Simulation summary

transition-state theory on r²SCAN+rVV10 gives bis(cyclopentadienyl)dihydridomolybdenum adsorbed on a full inhibitor layer of acetylacetone (enol) (bound by Hacac → C5H7O2* + ½ H2; 3.4 per nm²), less one molecule per cell, on TiN (100), bare (1.78 nm² cell) (remark: not checked against measurements; with estimated vibrations) an Arrhenius desorption activation energy of the intact molecule at 250 °C of 0.42 eV, a log10 of the desorption prefactor of the molecularly adsorbed species in s⁻¹ at 250 °C of 17.0, a common logarithm of k_des in s⁻¹ for the molecularly adsorbed species leaving intact at 150 °C of 12.1 and a common logarithm of k_des in s⁻¹ for the molecularly adsorbed species leaving intact at 250 °C of 13.0.
transition-state theory on optB88-vdW//r²SCAN+rVV10 predicts that ethanethiol adsorbed on a-HfO₂ (6.7 OH/nm²) (1.19 nm² cell) (remark: not checked against measurements; one patch of a glass that a learned potential made) has an Arrhenius desorption activation energy of the intact molecule at 250 °C of 0.87 eV, a common logarithm of k_des in s⁻¹ for the molecularly adsorbed species leaving intact at 150 °C of 6.5, a common logarithm of k_des in s⁻¹ for the molecularly adsorbed species leaving intact at 250 °C of 8.5, a common logarithm of k_des in s⁻¹ for the molecularly adsorbed species leaving intact at 350 °C of 9.8 and a common logarithm of k_des in s⁻¹ for the molecularly adsorbed species leaving intact at 450 °C of 10.8.
transition-state theory on optB88-vdW//r²SCAN+rVV10 predicts that MoOF4 adsorbed on a full inhibitor layer of acetylacetone (enol) (bound by Hacac + OH* → C5H7O2* + H2O; 3.6 per nm²), less one molecule per cell, on a-Al₂O₃ (7.2 OH/nm²) (1.11 nm² cell) (remark: not checked against measurements; one patch of a glass that a learned potential made; the slab has a lower form; with estimated vibrations) has an Arrhenius desorption activation energy of the intact molecule at 400 °C of 1.15 eV, a common logarithm of k_des in s⁻¹ for the molecularly adsorbed species leaving intact at 250 °C of 6.9, a common logarithm of k_des in s⁻¹ for the molecularly adsorbed species leaving intact at 400 °C of 9.4 and a common logarithm of k_des in s⁻¹ for the molecularly adsorbed species leaving intact at 550 °C of 11.0.
transition-state theory on r²SCAN+rVV10 gives (benzene)(1,3-cyclohexadiene)ruthenium adsorbed on a full inhibitor layer of acetylacetone (enol) (bound by Hacac → C5H7O2* + ½ H2; 2.5 per nm²) on clean (0001) surface of ruthenium (1.57 nm² cell) (remark: not checked against measurements; with estimated vibrations) an Arrhenius desorption activation energy of the intact molecule at 250 °C of 0.77 eV, a log10 of the desorption prefactor of the molecularly adsorbed species in s⁻¹ at 250 °C of 17.9, a common logarithm of k_des in s⁻¹ for the molecularly adsorbed species leaving intact at 150 °C of 8.7, a common logarithm of k_des in s⁻¹ for the molecularly adsorbed species leaving intact at 250 °C of 10.5 and a common logarithm of k_des in s⁻¹ for the molecularly adsorbed species leaving intact at 350 °C of 11.7.
transition-state theory on ωB97M-V//r²SCAN+rVV10 predicts that (tert-butylimido)tris(dimethylamido)tantalum adsorbed on a-Si₃N₄ slab terminated by NH₂ (4.3 nm⁻²) and NH (4.3 nm⁻²) (1.16 nm² cell) (remark: not checked against measurements; crowded by its periodic images; one patch of a glass that a learned potential made; the slab has a lower form) has an Arrhenius desorption activation energy of the intact molecule at 250 °C of 1.17 eV, a common logarithm of k_des in s⁻¹ for the molecularly adsorbed species leaving intact at 150 °C of 5.3, a common logarithm of k_des in s⁻¹ for the molecularly adsorbed species leaving intact at 250 °C of 8.0, a common logarithm of k_des in s⁻¹ for the molecularly adsorbed species leaving intact at 350 °C of 9.8 and a common logarithm of k_des in s⁻¹ for the molecularly adsorbed species leaving intact at 450 °C of 11.1.
transition-state theory on HSE06-D3(BJ)//r²SCAN+rVV10 gives tris(acetylacetonato)ruthenium adsorbed on a full inhibitor layer of acetic acid (bound by AcOH + OH* → C2H3O2* + H2O; 0.7 per nm²) on methylated a-SiO₂ representing SiOCH, with surface densities of 2.8 nm⁻² for Si-CH₃ and 1.4 nm⁻² for OH (1.45 nm² cell) (remark: not checked against measurements; crowded by its periodic images; one patch of a glass that a learned potential made; the slab may have a lower form; with estimated vibrations) an Arrhenius desorption activation energy of the intact molecule at 250 °C of 1.07 eV, a common logarithm of k_des in s⁻¹ for the molecularly adsorbed species leaving intact at 150 °C of 6.5, a common logarithm of k_des in s⁻¹ for the molecularly adsorbed species leaving intact at 250 °C of 9.0 and a common logarithm of k_des in s⁻¹ for the molecularly adsorbed species leaving intact at 350 °C of 10.6.
transition-state theory on r²SCAN+rVV10 predicts that MoOCl4 adsorbed on a full inhibitor layer of ethanol (bound by EtOH → C2H5O* + ½ H2; 5.9 per nm²) on clean (110) surface of molybdenum (1.54 nm² cell) (remark: not checked against measurements; the adsorbed precursor is ionized, so this holds only at about one per cell; with estimated vibrations) has an Arrhenius desorption activation energy of the intact molecule at 400 °C of 2.73 eV, a log10 of the desorption prefactor of the molecularly adsorbed species in s⁻¹ at 400 °C of 16.6, a common logarithm of k_des in s⁻¹ for the molecularly adsorbed species leaving intact at 250 °C of -9.8, a common logarithm of k_des in s⁻¹ for the molecularly adsorbed species leaving intact at 400 °C of -3.9 and a common logarithm of k_des in s⁻¹ for the molecularly adsorbed species leaving intact at 550 °C of -0.2.
transition-state theory on optB88-vdW//r²SCAN+rVV10 predicts that HfCl4 adsorbed on a full inhibitor layer of aniline (bound by aniline → C6H6N* + ½ H2; 3.9 per nm²), less one molecule per cell, on bare Cu(100) (1.01 nm² cell) (remark: not checked against measurements; the inhibitors move aside, over an unknown barrier; with estimated vibrations) has an Arrhenius desorption activation energy of the intact molecule at 250 °C of 1.77 eV, a common logarithm of k_des in s⁻¹ for the molecularly adsorbed species leaving intact at 150 °C of -4.4, a common logarithm of k_des in s⁻¹ for the molecularly adsorbed species leaving intact at 250 °C of -0.4 and a common logarithm of k_des in s⁻¹ for the molecularly adsorbed species leaving intact at 350 °C of 2.3.
transition-state theory on optB88-vdW//r²SCAN+rVV10 gives bis(cyclopentadienyl)dimethylhafnium adsorbed on clean (110) surface of tungsten (1.13 nm² cell) (remark: not checked against measurements; the adsorbed molecule has a nearly broken bond) an Arrhenius desorption activation energy of the intact molecule at 250 °C of 3.47 eV, a common logarithm of k_des in s⁻¹ for the molecularly adsorbed species leaving intact at 150 °C of -20.2, a common logarithm of k_des in s⁻¹ for the molecularly adsorbed species leaving intact at 250 °C of -12.2, a common logarithm of k_des in s⁻¹ for the molecularly adsorbed species leaving intact at 350 °C of -6.9 and a common logarithm of k_des in s⁻¹ for the molecularly adsorbed species leaving intact at 450 °C of -3.0.
transition-state theory on optB88-vdW//r²SCAN+rVV10 gives MoO2Cl2 adsorbed on a full inhibitor layer of butanethiol (bound by BuSH → C4H9S* + ½ H2; 5.4 per nm²), less one molecule per cell, on bare Pt(111) (1.67 nm² cell) (remark: not checked against measurements; it binds more strongly between the inhibitors; rates may be too high at low temperature; the adsorbed precursor is ionized, so this holds only at about one per cell; with estimated vibrations) an Arrhenius desorption activation energy of the intact molecule at 400 °C of 1.13 eV, a common logarithm of k_des in s⁻¹ for the molecularly adsorbed species leaving intact at 250 °C of 5.5, a common logarithm of k_des in s⁻¹ for the molecularly adsorbed species leaving intact at 400 °C of 7.9 and a common logarithm of k_des in s⁻¹ for the molecularly adsorbed species leaving intact at 550 °C of 9.5.
transition-state theory on r²SCAN+rVV10 gives butanethiol adsorbed on θ-TaN(0001), with a full layer of NH in the places of the next N (0.89 nm² cell) (remark: not checked against measurements; a structure isn't fully relaxed) an Arrhenius desorption activation energy of the intact molecule at 250 °C of 0.52 eV, a log10 of the desorption prefactor of the molecularly adsorbed species in s⁻¹ at 250 °C of 17.2, a common logarithm of k_des in s⁻¹ for the molecularly adsorbed species leaving intact at 150 °C of 10.9, a common logarithm of k_des in s⁻¹ for the molecularly adsorbed species leaving intact at 250 °C of 12.1 and a common logarithm of k_des in s⁻¹ for the molecularly adsorbed species leaving intact at 350 °C of 12.9.
transition-state theory on ωB97M-V//r²SCAN+rVV10 gives aniline adsorbed on 4H-SiC(0001):H (one Si–H bond per topmost Si) (0.98 nm² cell) (remark: not checked against measurements; on the hexagonally stacked one of this polytype's two terraces) an Arrhenius desorption activation energy of the intact molecule at 250 °C of 0.46 eV, a common logarithm of k_des in s⁻¹ for the molecularly adsorbed species leaving intact at 150 °C of 10.9, a common logarithm of k_des in s⁻¹ for the molecularly adsorbed species leaving intact at 250 °C of 12.0, a common logarithm of k_des in s⁻¹ for the molecularly adsorbed species leaving intact at 350 °C of 12.7 and a common logarithm of k_des in s⁻¹ for the molecularly adsorbed species leaving intact at 450 °C of 13.1.
transition-state theory on r²SCAN+rVV10 gives HfCl4 adsorbed on a full inhibitor layer of aniline (bound by aniline → C6H6N* + H*; 2.7 per nm²), less one molecule per cell, on bare NiSi(010), in the setting Pnma, whose b is the shortest axis (1.13 nm² cell) (remark: not checked against measurements; the slab has a lower form; with estimated vibrations) an Arrhenius desorption activation energy of the intact molecule at 250 °C of 1.31 eV, a log10 of the desorption prefactor of the molecularly adsorbed species in s⁻¹ at 250 °C of 18.0, a common logarithm of k_des in s⁻¹ for the molecularly adsorbed species leaving intact at 150 °C of 2.4, a common logarithm of k_des in s⁻¹ for the molecularly adsorbed species leaving intact at 250 °C of 5.4 and a common logarithm of k_des in s⁻¹ for the molecularly adsorbed species leaving intact at 350 °C of 7.4.
transition-state theory on r²SCAN+rVV10 predicts that dichlorobis(cyclopentadienyl)hafnium adsorbed on amorphous TiO2 with 4.1 OH per nm² (1.46 nm² cell) (remark: not checked against measurements; one patch of a glass that a learned potential made) has an Arrhenius desorption activation energy of the intact molecule at 250 °C of 1.28 eV, a log10 of the desorption prefactor of the molecularly adsorbed species in s⁻¹ at 250 °C of 18.9, a common logarithm of k_des in s⁻¹ for the molecularly adsorbed species leaving intact at 150 °C of 3.6, a common logarithm of k_des in s⁻¹ for the molecularly adsorbed species leaving intact at 250 °C of 6.5, a common logarithm of k_des in s⁻¹ for the molecularly adsorbed species leaving intact at 350 °C of 8.5 and a common logarithm of k_des in s⁻¹ for the molecularly adsorbed species leaving intact at 450 °C of 9.9.